DFT results

Task: estimate the r2SCAN result for an In atom (neighbours O at 2.13, 2.16, 2.24, 2.26 and 2.28 Å; H at 1.84 Å; nearest metal Ga at 3.01 Å; 1.84 Å from the defect) at an O vacancy holding one H (charge 0; as H on metal; the missing O was bonded to 3 In; nearest metals In at 2.0 Å, In at 2.1 Å, In at 2.1 Å, Ga at 3.5 Å and In at 3.8 Å) in amorphous In-Ga-Zn oxide (In:Ga:Zn = 3:1:1) (remark: a learned potential made the glass; it may ionize in a larger cell; this form is never the stable one in HSE06).
Answer: N_s↑ − N_s↓ in the atom's PAW sphere 0.004 electrons, p-projected spin density integrated over the atomic PAW sphere 0.006 electrons and l = 2 spin population in the atom's PAW augmentation sphere 0.004 electrons

Q: What does r2SCAN+rVV10 give for an O vacancy near the interface of amorphous SiO2 on amorphous InGaZnO4 (model 2) (5.4 Å into the amorphous SiO2 from interface 1, total charge 0, reaction: Si-Si + a free H atom → Si• + H-Si, or a bridge of H) (remark: one path at one site in one model; a doubtful saddle; no saddle lies above both ends; not checked against measurements)?
A: The barrier height for the reverse reaction is 1.07 eV.

Task: estimate the r2SCAN result for Nb at the Σ5 symmetric tilt grain boundary with [001] tilt axis and (310) GB plane in bcc Mo (solute coverage of one atom per 0.78 nm²) (remark: this method missed its lab check).
Answer: E_seg at the most favorable segregation site, relative to a substitutional site in bulk Mo (negative if bound) -0.09 eV

Task: estimate the r2SCAN+rVV10 result for the reaction Ru(tmm)(CO)3 → Ru(tmm)(CO)2* + CO (Ru(tmm)(CO)3 = tricarbonyl(trimethylenemethane)ruthenium) at a full inhibitor layer of trimethoxy(phenyl)silane (bound by SiPh(OMe)3 + H* → SiC8H11O2* + CH4O; 2.1 per nm²) on amorphous SiO2 with 4.1 OH per 100 Å² of surface (cell footprint 1.45 nm²) (remark: one patch of a glass that a learned potential made; the slab has a lower form).
Answer: TS bond length of the reacting Ru–O pair 2.71 Å and TS bond length of the reacting Ru–C pair 2.94 Å

Task: estimate the harmonic transition-state theory on optB88-vdW//rev-vdW-DF2 result for the elementary step HI* + O* → OH* + I* on NiSi2(111) with Si termination (remark: the same calculation in rev-vdW-DF2 missed its lab check on barriers; the path may rise further; only an estimate, as no saddle converged).
Answer: log₁₀(k_1/s⁻¹), forward step, per site with θ = 1 for each adsorbed reactant, T = 200 °C 11.8, log₁₀(k_1/s⁻¹), forward step, per site with θ = 1 for each adsorbed reactant, T = 300 °C 11.9, log₁₀(k_1/s⁻¹), forward step, per site with θ = 1 for each adsorbed reactant, T = 400 °C 12.0 and log10 of the backward rate constant in site⁻¹ s⁻¹ at 300 °C and unit coverages -5.0

Task: estimate the r2SCAN+rVV10 result for one NH3 molecule in hydrogenated a-SiCN containing 39 atom % H (Si36N22C28H54 supercell) (lowest-energy interstitial site of one cell, centre 2 Å from the nearest pristine host atom, shortest contact with the host N···H 1.90 Å, static configuration) (remark: the glass is a bond-switching model).
Answer: net Bader charge on the molecule 0.02 e, longest intramolecular bond length 1.020 Å, max. atomic displ. (host atoms) 0.27 Å and glass deformation energy E_def 0.05 eV

Q: What does HISS give for interstitial H near the interface of Al2O3 on Al0.25Ga0.75N(0001) (1.2 Å into the amorphous Al2O3 from interface 1, the Ga face, (0001), of Al0.25Ga0.75N against Al2O3, bonded to 1 O at charge +1, bonded to 1 Al at charge -1) (remark: one site in one model; the H stays a proton, with its electrons on the stack's own atoms; its depth differs with its charge; the same calculation in HSE06 missed its lab check)?
A: The effective correlation energy U_eff at charge state 0 is -1.09 eV.

Q: What does detailed balance with unit sticking on rev-vdW-DF2 give for the SiI2 adsorbate on the Co/Si-terminated CoSi2(110) facet (remark: this method missed its lab check on binding energies; an adsorbate has partly split)?
A: The log10(k_d/s⁻¹) for desorption at 200 °C is -10.4, the log10(k_d/s⁻¹) for desorption at 300 °C is -5.7 and the log10(k_d/s⁻¹) for desorption at 400 °C is -2.4.

Task: estimate the r2SCAN on r2SCAN+rVV10 geometries result for the reaction B-N + HF → B-F + H-N of one molecule with one B-N bond in a-BN with sp² hybridization (lowest value found among bonds of this type) (remark: barely checked against measurements; the glass is a bond-switching model; probably about 0.2 eV too low, to judge by coupled cluster on molecules; the molecule may have easier ways to react).
Answer: reaction barrier measured from the free molecule and the empty glass -0.45 eV

Task: estimate the r2SCAN result for an In atom (bonded to 5 O; 2.97 Å from the defect) at interstitial H (charge -1; as H on metal; nearest metals Zn at 1.6 Å, Zn at 1.7 Å, In at 3.0 Å, Zn at 3.3 Å and In at 3.4 Å) in amorphous In-Zn oxide (In:Zn = 2:1) (remark: not checked against measurements; a learned potential made the glass; usually not the lowest form at this charge; without the cell's charged background, about 0.2 eV higher per unit of positive charge; with the core hole its sign may differ).
Answer: In 1s BE shift (initial state only) vs. mean In BE of the defect-free film -0.13 eV and In 1s binding energy shift in the initial-state approximation, relative to the same atom without the defect 0.01 eV

Q: What does optB88-vdW//r2SCAN+rVV10 give for MoO2Br2 adsorbed on a full inhibitor layer of acetylacetone (enol) (bound by Hacac + NH2* → C5H7O2* + NH3; 3.4 per nm²), less one molecule per cell, on a-Si3N4 surface bearing 4.3 NH2 groups and 4.3 NH groups per nm² (cell footprint 1.16 nm²) (remark: not checked against measurements; one patch of a glass that a learned potential made; the slab has a lower form)?
A: The E_ads of the molecule (negative = bound) is -1.05 eV.

Task: estimate the B2GP-PLYP-D3(BJ)//ωB97X-D3(BJ) result for gaseous Os(OH)4 (name: tetrahydroxoosmium) (remark: not checked against measurements).
Answer: E(neutral) − E(anion) at the anion's equilibrium geometry 2.79 eV

Q: What does optB88-vdW//r2SCAN+rVV10 give for an inhibitor layer of ethanethiol (bound by EtSH → C2H5S* + ½ H2) on clean (100)-oriented TiN surface (cell footprint 1.78 nm²) (remark: r2SCAN+rVV10 missed its lab check on layers' densities and losses)?
A: The θ_sat, until sites run out or further molecules gain over 0.6 eV less than the first is 5.0 molecules per nm².

Q: What does optB88-vdW//r2SCAN+rVV10 give for tricarbonyl(trimethylenemethane)ruthenium adsorbed on a full inhibitor layer of butanethiol (bound by BuSH → C4H9S* + ½ H2; 5.7 per nm²) on clean Ru(0001) surface (cell footprint 1.57 nm²) (remark: not checked against measurements)?
A: The E_ads of the molecule (negative = bound) is -0.50 eV.

Task: estimate the unimolecular rate theory on r2SCAN-D4//PBE0-D3(BJ) result for gaseous cyclo[C(O)CH2CHCHCHCHCHCH] (10 Pa in 100 Pa of N2) (remark: the same calculation in ωB97M-V missed its lab check on main-group rates; faster routes may be missing; a species has a lower, rearranged form).
Answer: log10 of the upper-bound overall first-order rate of one-step unimolecular decomposition in s⁻¹ at 100 °C -30.2, log10 of the upper-bound overall first-order rate of one-step unimolecular decomposition in s⁻¹ at 200 °C -20.3, log10 of the upper-bound overall first-order rate of one-step unimolecular decomposition in s⁻¹ at 300 °C -13.9, log10 of the upper-bound overall first-order rate of one-step unimolecular decomposition in s⁻¹ at 400 °C -9.3 and conservative (lower-bound) decomposition temperature, total one-step unimolecular rate of 0.01 s⁻¹ 665 °C

Task: estimate the HSE06 on r2SCAN geometries result for an O atom (neighbours Ga at 1.94 Å (which has 5 O), Zn at 2.05 Å (4 O), Zn at 2.15 Å (4 O), In at 2.34 Å (6 O); 2.47 Å from the defect) at interstitial H (charge 0; as H on metal; nearest metals Zn at 1.7 Å, Ga at 2.5 Å, Ga at 2.8 Å, Ga at 2.9 Å and In at 2.9 Å) in amorphous multicomponent oxide with In, Ga and Zn cations in a mole ratio of 1:2:1 (remark: a learned potential made the glass; this form is never the stable one in HSE06).
Answer: isotropic component of the ¹⁷O hyperfine tensor -28.2 MHz, principal value of A(¹⁷O) with the smallest magnitude -9.4 MHz, ¹⁷O HFC tensor principal value of intermediate magnitude -9.6 MHz and largest-magnitude principal value of the ¹⁷O hyperfine tensor -65.6 MHz